First-principles data

According to LAK, orthorhombic intermetallic Ni₃Ag₂CuSn₂ (No. 25) (+3% (001) biaxial strain) has a density of states N(E) averaged over approximately E_F ± 0.2 eV of 0.454 states/eV per atom.